Simulation summary

Compound  System  Functional  Remark  Result
bare Mo(110)  reaction HfCp(NMe2)3 → Hf(C5H5)(NMe2)2* + NMe2* (HfCp(NMe2)3 = (cyclopentadienyl)tris(dimethylamido)hafnium), 1.12 nm² cell, gas at 10 Pa  transition-state theory on r2SCAN+rVV10  this method missed its lab check on sticking probabilities; crowded by its periodic images; with estimated vibrations  log10(r_net / s⁻¹) per site at 150 °C, competing reactions neglected 4.1; log10(r_net / s⁻¹) per site at 250 °C, competing reactions neglected 4.1; log10(r_net / s⁻¹) per site at 350 °C, competing reactions neglected 3.9; log10(r_net / s⁻¹) per site at 450 °C, competing reactions neglected 3.6
a-SiO₂ (4.1 OH/nm²)  reaction O-H* + Ti(NMe2)4 → O-Ti(NMe2)3* + HNMe2 (Ti(NMe2)4 = tetrakis(dimethylamido)titanium) at a full inhibitor layer of bis(dimethylamino)dimethylsilane (bound by SiMe2(NMe2)2 + H* → SiC4H12N* + C2H7N; 2.1 per nm²), less one molecule per cell,, supercell area 1.45 nm², p_gas = 10 Pa  transition-state theory on rev-vdW-DF2//r2SCAN+rVV10  not checked against measurements; one patch of a glass that a learned potential made; the reference layer relaxed to a lower form; the slab has a lower form; with estimated vibrations  log10(r_net / s⁻¹) per site at 150 °C, competing reactions neglected 3.0; log10(r_net / s⁻¹) per site at 250 °C, competing reactions neglected 1.8; log10(r_net / s⁻¹) per site at 350 °C, competing reactions neglected 1.1